Calculated properties

| crystal | system | method | remark | result |
|---|---|---|---|---|
| near-interfacial In_i defect in an a-HfO2/a-In3GaZn2O8 stack | 5.3 Å into the amorphous HfO2 from interface 1, bonded to 6 O at charge +3, bonded to 1 Hf + 4 O at charge +1 | r²SCAN | one site in one model; one charge is only metastable; includes a wider rearrangement of the stack; the defect moves or rebonds away from this site; not converged with the cell's size; its depth differs with its charge; the same calculation in HSE06 missed its lab check | thermodynamic transition level ε(+3/+2) relative to the valence band maximum of amorphous In3GaZn2O8 1.86 eV; thermodynamic transition level ε(+3/+1) relative to the valence band maximum of amorphous In3GaZn2O8 1.56 eV |
| N_O + H near the interface of amorphous Al2O3 on amorphous In3GaZn2O8 | 0.1 Å into the a-In3GaZn2O8 from interface 1 | HISS | one site in one model; one charge is only metastable; the glass itself may hold the carrier; the passivant doesn't stay bonded at the defect; includes a wider rearrangement of the stack; its depth differs with its charge; the same calculation in HSE06 missed its lab check | thermodynamic transition level ε(+4/+3) relative to the valence band maximum of amorphous In3GaZn2O8 3.53 eV |